First-principles data

optB88-vdW//rev-vdW-DF2 gives adsorbed H₂ on Ru(0001) with preadsorbed H at 13.8 atoms/nm² (1.02 nm² cell) (remark: the same calculation in rev-vdW-DF2 missed its lab check on clean surfaces; it may split as it lands) a ΔE_ads relative to the clean surface (positive = weaker adsorption) of 0.30 eV. r2SCAN+rVV10//rev-vdW-DF2 predicts that adsorbed MoCl₄ on Mo(110) with preadsorbed Zn at 14.3 atoms/nm² (1.12 nm² cell) (remark: the same calculation in rev-vdW-DF2 missed its lab check on clean surfaces; an adsorbed state may be short-lived; it may split as it lands) has a ΔE_ads relative to the clean surface (positive = weaker adsorption) of 3.05 eV.